Calculated properties

rev-vdW-DF2 predicts that LaCuIrGe2 in I-4m2 has a N(E) within ~0.2 eV of EF of 0.643 states/eV per atom.
DFT-r2SCAN predicts that Al3 Ge2 Pt1 Y3 in No. 189 has an a of 6.971 angstrom and a lattice parameter c of 4.229 angstrom.
DFT-r2SCAN gives Al3 Ga1 Hg2 Se4 in No. 8 (remark: doubtful) an effective mass of electrons of 0.33 m0.
optPBE-vdW gives the (100) surface plane of Ge1 Ni6 Te2 in No. 107 (thickness t = 5.5 Å) a theoretical band-gap energy of 0.0 eV.
DFT-PBEsol gives the (010) surface of brookite TiO2 in Pbca (9.2 Å film) a surface energy σ of 1.0 J m-2. As measured, TiO2 (brookite, Pbca) has a mean surface energy of 1 J/m² (calorimetry).
HISS+SOC gives Hf1 Mo1 Ni1 Ti1 in No. 99 a N(E) within ~0.2 eV of EF of 0.595 states/eV per atom and a Fermi velocity averaged over the Fermi surface of 4.652 10⁵ m/s.
r2SCAN+SOC predicts that Si substituting for As (site 3 of 5) in In4Ga2PAs5 in Pmm2 (1 in 10) (remark: doubtful: it includes the strain energy of another functional's geometry) has a ΔE_sub of 1.7 eV.
DFT-r2SCAN predicts that Li substituting for Al in Ti2AlC MAX phase in P63/mmc (1 in 8) has an a of 3.055 angstrom, a lattice parameter c of 13.81 angstrom, an avg. dopant–NN distance (12 neighbors) of 2.998 angstrom and a volume change per atom of 0.711 %.
HSE06+D3(BJ) gives a nanosheet of Ga2 In1 Se2 Te1 in No. 8 (1-layer slab) an effective mass of electrons of 0.17 m0.
r2SCAN+SOC gives the (110) surface plane of Ir1 Mg1 Zn1 in No. 107 (thickness t = 17.8 Å) a N(E) within ~0.2 eV of EF of 0.369 states/eV per atom.
DFT-HSE06 predicts that the (110) surface of Ti2MoNi in P4/mmm (6.6 Å film) has a theoretical band-gap energy of 0.0 eV.
BLYP predicts that Sc6PtCu5 in Cmmm (remark: doubtful: it includes the strain energy of another functional's geometry) has an E_form of -0.5 eV per atom.
BLYP predicts that the (101̄0) surface plane of Ge2 Ir1 La3 Sn3 in No. 189 (thickness t = 13.2 Å) (remark: doubtful: it includes the strain energy of another functional's geometry) has a surface energy σ of 0.3 J m-2.
r2SCAN+D3(BJ)-ATM predicts that the (101) surface of Ti4VGa5 in P4/mmm (8.1 Å film) (remark: doubtful) has a N(E) within ~0.2 eV of EF of 0.496 states/eV per atom, a near-EF spin polarization of 37.08 % and a maximum local spin moment of 1.566 μ_B.
BLYP predicts that Rh substituting for W in δ-WN in P-6m2 (1 in 18) (remark: doubtful: it includes the strain energy of another functional's geometry) has a ΔE_sub of -0.2 eV.
DFT-r2SCAN predicts that Ge1 Nb4 Si3 W2 in No. 38 has a vt (polycrystal) of 3.633 km/s and a θD from the mean sound velocity of 482.1 K.
vdW-DF-cx+U+SOC predicts that the (112̄0) surface plane of F6 Re1 Zn1 in No. 148 (thickness t = 5.2 Å) has a maximum local spin moment of 2.301 μ_B and a maximum absolute local orbital moment of 0.160 μ_B.
DFT-PBEsol predicts that O-site H (HO) (next to 2 Zr) in K2NiF4-type Ba₂ZrO₄ (1/20 substitution) has a ΔE_sub of 5.4 eV.
DD-r2SCANH+SOC predicts that Si5Ge4Sn in C2 has a theoretical largest energy gap near the Fermi level of 0.841 eV and a theoretical E_LUMO − E_HOMO of 0.841 eV.
optPBE-vdW gives Li2EuGeS4 in I-42m (remark: doubtful: it includes the strain energy of another functional's geometry) an E_form of -1.4 eV per atom.
MACE-MPA-0 (machine-learned potential) gives Rb-site Sr (SrRb) in F4 O2 Rb2 Te1 in No. 87 (1/8 substitution) a ΔE_sub of -2.8 eV.
r2SCAN+D3(BJ)-ATM predicts that the (100) surface plane of In1 Li1 S2 in No. 33 (thickness t = 10.3 Å) has a surface energy σ of 0.7 J m-2.
r2SCAN+rVV10 predicts that the (010) surface plane of In2 Mn1 S6 Zr2 in No. 12 (thickness t = 10.9 Å) (remark: not the ground state) has an ionization potential of 5.5 eV.
DFT-r2SCAN predicts that the (10-10) surface of TeO3 in R-3c (4.3 Å film) (remark: doubtful: the cells may differ in a second way, such as a distortion that only some of them made, so their differences needn't come from the stated change) has a surface energy σ of 0.8 J m-2.
PBEsol+DMFT predicts that As1 Au1 N2 V4 in No. 187 has a largest local d moment surviving at long times in the paramagnet of 0.335 μ_B, a max. instantaneous d moment of 1.870 μ_B and a quasiparticle mass renormalisation of 1.336.
DFT-HSE06 gives the (100) surface of Ag7Al in I4/mmm (4.0 Å film) a theoretical band-gap energy of 0.0 eV.
optB88-vdW gives the (110) surface of Fe3Al2B2 in Cmmm (14.2 Å film) (remark: doubtful: it includes the strain energy of another functional's geometry) a surface energy σ of 3.0 J m-2.
HISS predicts that a neutral Pd-on-Au antisite defect (PdAu) in Au1 O2 Pd1 in No. 194 (32-atom supercell) (remark: doubtful: the cells may be in different spin or electronic states, so their differences needn't come from the stated change) has a N(E) within ~0.4 eV of EF of 0.379 states/eV per atom.
DFT-PBEsol gives Ti-site Al (AlTi) in Cr3Si-type Ti₃Pt (1/24 substitution) a ΔE_sub of -0.1 eV.
DFT-PBEsol predicts that Al1 Ba1 In1 Te4 in No. 125 has a theoretical band-gap energy of 0.8 eV.
DFT-r2SCAN gives the (10-10) surface of Y2Rh3Si in P63/mmc (9.5 Å film) a N(E) within ~0.2 eV of EF of 0.648 states/eV per atom.
DFT-r2SCAN gives Fe1 Ir1 Rh1 Sc1 in No. 216 an E_form of -0.6 eV per atom.